When HF/θ-TaN(0001), bare Ta termination (coverage 1.12 per nm², reacted: split into F (on Ta) and H (on Ta), 1 F-H bond opened) is calculated with vdW-DF2 (remark: the surface is metastable, as it has a lower form), the min. d(F–Ta), adsorbate F to surface Ta is 2.25 Å.